Calculated properties

crystal  case  functional  remark  initial-state ΔBE(O 1s) vs. the O mean in the defect-free film [eV]  initial-state O 1s core-level binding energy shift relative to the same atom in the defect-free structure [eV]
amorphous ternary oxide containing gallium and zinc in a mole ratio of 2 to 1  O atom (bonded to 3 Ga; 3.69 Å from the defect) (the lower in shift of 2 such) at interstitial H (charge +1; as a hydroxyl; nearest metals Zn at 2.3 Å, Ga at 2.4 Å, Zn at 2.5 Å, Ga at 2.7 Å and Ga at 3.2 Å)  r²SCAN  not checked against measurements; a learned potential made the glass; includes a lasting rearrangement of the glass; without the cell's charged background, about 0.2 eV higher per unit of positive charge; with the core hole its sign may differ  0.09  0.10
amorphous ternary oxide containing indium and zinc in a mole ratio of 5 to 1  O atom (bonded to 3 In; to 4 In without the defect; 1.88 Å from the defect) at interstitial H (charge +1; as a hydroxyl; nearest metals In at 2.6 Å, In at 2.6 Å, In at 2.6 Å, In at 2.8 Å and In at 3.4 Å)  r²SCAN  not checked against measurements; a learned potential made the glass; without the cell's charged background, about 0.2 eV higher per unit of positive charge; with the core hole its sign may differ  -0.10  0.12
amorphous ternary oxide containing gallium and zinc in a mole ratio of 1 to 2  O atom (bonded to 5 Zn; to 4 Zn without the defect; 3.34 Å from the defect) at interstitial H (charge -1; as a hydroxyl; nearest metals Zn at 2.4 Å, Zn at 2.6 Å, Zn at 2.6 Å, Zn at 2.6 Å and Zn at 2.7 Å)  r²SCAN  not checked against measurements; a learned potential made the glass; metals trap two of the electrons, and in HSE06 such forms are almost never as stable as charge +1; includes a lasting rearrangement of the glass; without the cell's charged background, about 0.2 eV higher per unit of positive charge; with the core hole its sign may differ  -0.16  -0.16
amorphous In-Ga-Zn-O (In:Ga:Zn = 3:2:1)  O atom (bonded to 1 In and 2 Ga; 2.59 Å from the defect) at an O vacancy (charge 0; the missing O was bonded to 3 In and 1 Ga; nearest metals In at 1.9 Å, In at 2.1 Å, In at 2.4 Å, Ga at 2.4 Å and Ga at 3.7 Å)  r²SCAN  not checked against measurements; a learned potential made the glass; it may ionize in a larger cell; with the core hole its sign may differ  -0.35  -0.30
amorphous In-Ga-Zn-O (In:Ga:Zn = 3:1:2)  O atom (of a hydroxyl; neighbours Zn at 2.11 Å (which has 4 O), In at 2.17 Å (5 O), In at 2.34 Å (6 O); H at 0.980 Å; 0.98 Å from the defect) at interstitial H (charge +1; as a hydroxyl; nearest metals Zn at 2.4 Å, In at 2.5 Å, Zn at 2.7 Å, In at 2.8 Å and Ga at 2.8 Å)  r²SCAN  not checked against measurements; a learned potential made the glass; without the cell's charged background, about 0.2 eV higher per unit of positive charge; with the core hole its sign may differ  1.34  1.85
amorphous In-Ga-Zn-O (In:Ga:Zn = 1:4:1)  O atom (bonded to 2 In and 1 Ga; 3.12 Å from the defect) at an O vacancy (charge +2; the missing O was bonded to 2 Ga and 2 Zn; nearest metals Ga at 2.0 Å, Zn at 2.4 Å, Ga at 2.8 Å, Zn at 2.9 Å and Zn at 3.3 Å)  r²SCAN  not checked against measurements; a learned potential made the glass; without the cell's charged background, about 0.2 eV higher per unit of positive charge; with the core hole its sign may differ  0.17  -0.06
amorphous ternary oxide containing indium and zinc in a mole ratio of 2 to 1  O atom (bonded to 3 In and 1 Zn; 2.87 Å from the defect) at interstitial H (charge -1; as H on metal; nearest metals Zn at 1.7 Å, In at 2.1 Å, In at 2.2 Å, In at 3.0 Å and In at 3.0 Å)  r²SCAN  not checked against measurements; a learned potential made the glass; usually not the lowest form at this charge; without the cell's charged background, about 0.2 eV higher per unit of positive charge; with the core hole its sign may differ  0.48  -0.01
amorphous In-Ga-Zn-O (In:Ga:Zn = 1:3:6)  O atom (bonded to 1 Ga and 3 Zn; 2.75 Å from the defect) at interstitial H (charge +1; as a hydroxyl; nearest metals Zn at 2.4 Å, Zn at 2.4 Å, Zn at 2.5 Å, In at 2.8 Å and Ga at 2.8 Å)  r²SCAN  not checked against measurements; a learned potential made the glass; includes a lasting rearrangement of the glass; without the cell's charged background, about 0.2 eV higher per unit of positive charge; with the core hole its sign may differ  0.28  -0.02
amorphous ternary oxide containing gallium and zinc in a mole ratio of 1 to 1  O atom (bonded to 1 Ga and 3 Zn; 3.31 Å from the defect) at interstitial H (charge -1; as a hydroxyl; nearest metals Zn at 2.2 Å, Ga at 2.5 Å, Zn at 2.5 Å, Zn at 2.7 Å and Ga at 3.0 Å)  r²SCAN  not checked against measurements; a learned potential made the glass; metals trap two of the electrons; without the cell's charged background, about 0.2 eV higher per unit of positive charge; with the core hole its sign may differ  0.55  0.17
amorphous In-Ga-Zn oxide (In:Ga:Zn = 2:3:1)  O atom (bonded to 1 In, 2 Ga and 1 Zn; 2.61 Å from the defect) at an O vacancy holding one H (charge +1; as H on metal; the missing O was bonded to 2 In, 1 Ga and 1 Zn; nearest metals Ga at 2.1 Å, In at 2.2 Å, Zn at 2.3 Å, In at 2.9 Å and Ga at 3.5 Å)  r²SCAN  not checked against measurements; a learned potential made the glass; without the cell's charged background, about 0.2 eV higher per unit of positive charge; with the core hole its sign may differ  -0.43  0.19
amorphous Ga-Zn oxide (Ga:Zn = 5:1)  O atom (bonded to 3 Ga and 1 Zn; 2.90 Å from the defect) at an O vacancy holding two H (charge +2; as one H on metal and a hydroxyl; the missing O was bonded to 3 Ga; nearest metals Ga at 1.9 Å, Ga at 2.0 Å, Ga at 2.1 Å, Zn at 3.0 Å and Ga at 3.1 Å)  r²SCAN  not checked against measurements; a learned potential made the glass; without the cell's charged background, about 0.2 eV higher per unit of positive charge; with the core hole its sign may differ  0.98  0.25
amorphous In-Ga-Zn-O (In:Ga:Zn = 2:1:2)  O atom (bonded to 2 In and 1 Zn; 3.97 Å from the defect) at interstitial H (charge +1; as a hydroxyl; nearest metals Ga at 2.4 Å, Zn at 2.4 Å, Ga at 2.9 Å, Zn at 3.0 Å and In at 3.3 Å)  r²SCAN  not checked against measurements; a learned potential made the glass; without the cell's charged background, about 0.2 eV higher per unit of positive charge; with the core hole its sign may differ  -0.16  0.14
amorphous In-Ga-Zn-O (In:Ga:Zn = 5:1:6)  O atom (neighbours Zn at 1.95 Å (which has 4 O), Zn at 1.98 Å (4 O), In at 2.13 Å (5 O), Zn at 2.21 Å (4 O); 2.35 Å from the defect) at an O vacancy (charge +2; the missing O was bonded to 2 In and 2 Zn; nearest metals In at 2.2 Å, Zn at 2.5 Å, Zn at 2.5 Å, Zn at 2.9 Å and Zn at 3.2 Å)  r²SCAN  not checked against measurements; a learned potential made the glass; includes a lasting rearrangement of the glass; without the cell's charged background, about 0.2 eV higher per unit of positive charge; with the core hole its sign may differ  0.96  0.53
amorphous ternary oxide containing indium and gallium in a mole ratio of 2 to 1  O atom (bonded to 3 In and 1 Ga; 3.72 Å from the defect) at interstitial H (charge +1; as a hydroxyl; nearest metals In at 2.3 Å, In at 2.6 Å, In at 2.7 Å, In at 2.7 Å and Ga at 3.0 Å)  r²SCAN  not checked against measurements; a learned potential made the glass; without the cell's charged background, about 0.2 eV higher per unit of positive charge; with the core hole its sign may differ  0.19  0.22
amorphous In-Ga-Zn-O (In:Ga:Zn = 2:1:1)  O atom (bonded to 3 In and 1 Zn; 3.87 Å from the defect) at an O vacancy with one H 2.2 Å away (charge -1; as H on metal; the missing O was bonded to 1 In and 2 Ga; the metals nearest to the vacant site are Ga at 1.0 Å, Ga at 1.8 Å, In at 2.7 Å, In at 3.0 Å and Zn at 3.4 Å)  r²SCAN  not checked against measurements; a learned potential made the glass; metals trap two of the electrons, and in HSE06 such forms are almost never as stable as charge +1; without the cell's charged background, about 0.2 eV higher per unit of positive charge; with the core hole its sign may differ  0.31  0.32
amorphous ternary oxide containing gallium and zinc in a mole ratio of 1 to 5  O atom (bonded to 4 Zn; 2.20 Å from the defect) at interstitial H (charge +1; as a hydroxyl; nearest metals Zn at 2.3 Å, Zn at 2.5 Å, Zn at 2.5 Å, Zn at 2.6 Å and Zn at 2.7 Å)  r²SCAN  not checked against measurements; a learned potential made the glass; without the cell's charged background, about 0.2 eV higher per unit of positive charge; with the core hole its sign may differ  0.18  0.17